{"compound": "CaGd2O4", "space_group": "Pnma", "method": "r2SCAN", "rms displacement of O along the a axis at 298 K [Å]": 0.093, "square root of the b-axis mean-square displacement of O at 298 K [Å]": 0.082, "√⟨u_c²⟩ of O at 298 K [Å]": 0.088}